a free-standing ZrO2 slab (parent phase: polar orthorhombic Pca21, orientation: (101), cation layers: 8) (polar axis c, bare) was studied in r²SCAN+rVV10 (remark: not checked against measurements; includes the effect of the field from its faces' net charge; it may have no barrier to the lower form; only metastable), where its excess stress per face along the cell's 5.06 Å edge (positive if tensile) equals -2.91 N/m, its excess stress per face perpendicular to the cell's 5.06 Å edge (positive if tensile) equals 1.81 N/m and its magnitude of the shear excess stress per face along the cell's 5.06 Å edge equals 0.02 N/m.